{"compound": "Er2CuSe", "space_group": "Cmcm", "method": "DFT-r2SCAN", "remark": "4f moments left out", "net magnetic moment [μB/atom]": 0.0}
{"compound": "orthorhombic BaIrIn6", "space_group": "Immm", "method": "DFT-r2SCAN", "net magnetic moment [μB/atom]": 0.0}
{"compound": "orthorhombic MgCoNi", "space_group": "Cmcm", "method": "DFT-r2SCAN", "net magnetic moment [μB/atom]": 0.7}
{"compound": "orthorhombic Pt5ZnAl2", "space_group": "Cmmm", "method": "DFT-r2SCAN", "net magnetic moment [μB/atom]": 0.0}
{"compound": "hexagonal LuPdSn", "space_group": "P-62m", "method": "DFT-r2SCAN", "net magnetic moment [μB/atom]": 0.0}
{"compound": "rhombohedral CaAg2(CO3)2", "space_group": "R-3", "method": "optB86b-vdW", "net magnetic moment [μB/atom]": 0.0}
{"compound": "orthorhombic Y2GaTe", "space_group": "Cmcm", "method": "DFT-HSE06", "net magnetic moment [μB/atom]": 0.0}
{"compound": "MgIn2N2", "space_group": "R-3m", "method": "DFT-r2SCAN", "net magnetic moment [μB/atom]": 0.0}
{"compound": "wurtzite CdTe", "space_group": "P63mc", "method": "r2SCAN+rVV10", "net magnetic moment [μB/atom]": 0.0}
{"compound": "hexagonal Hf2Fe3Ir", "space_group": "P63/mmc", "method": "DFT-r2SCAN", "net magnetic moment [μB/atom]": 0.0}
{"compound": "ZnGeO3", "space_group": "Pnma", "method": "r2SCAN+rVV10", "net magnetic moment [μB/atom]": 0.0}
{"compound": "defect chalcopyrite ZnIn2Te4", "method": "DFT-HSE06", "net magnetic moment [μB/atom]": 0.0}
{"compound": "tetragonal Li2BaPbO4", "space_group": "I-42m", "method": "PBE0", "net magnetic moment [μB/atom]": 0.0}
{"compound": "monoclinic Ba8Mn8O21", "space_group": "Pm", "method": "r2SCAN+U", "net magnetic moment [μB/atom]": 0.0}
{"compound": "tetragonal MgHfPd", "space_group": "P4/nmm", "method": "DFT-r2SCAN", "net magnetic moment [μB/atom]": 0.0}
{"compound": "Li3ScBr6", "space_group": "C2", "method": "DFT-HSE06", "net magnetic moment [μB/atom]": 0.0}
{"compound": "orthorhombic YIrSi", "space_group": "Pnma", "method": "DFT-r2SCAN", "net magnetic moment [μB/atom]": 0.0}
{"compound": "tetragonal Mn3Al5", "space_group": "P4/mmm", "method": "DFT-r2SCAN", "net magnetic moment [μB/atom]": 0.0}
{"compound": "orthorhombic KSrPO4", "space_group": "Pnma", "method": "r2SCAN+rVV10", "net magnetic moment [μB/atom]": 0.0}
{"compound": "Rb2Cd(CO3)2", "space_group": "R-3m", "method": "DFT-r2SCAN", "net magnetic moment [μB/atom]": 0.0}
{"compound": "monoclinic VSi2O6", "space_group": "C2/c", "method": "r2SCAN+U", "remark": "the magnetic order is undecided", "net magnetic moment [μB/atom]": 0.1}
{"compound": "orthorhombic CrMnB2", "space_group": "Amm2", "method": "DFT-PBEsol", "net magnetic moment [μB/atom]": 0.0}
{"compound": "monoclinic Mg2CoTa2O8", "space_group": "C2/c", "method": "DFT-r2SCAN", "remark": "the magnetic order is undecided", "net magnetic moment [μB/atom]": 0.2}
{"compound": "La2ZnTiO6", "space_group": "P21/c", "method": "DFT-PBEsol", "net magnetic moment [μB/atom]": 0.0}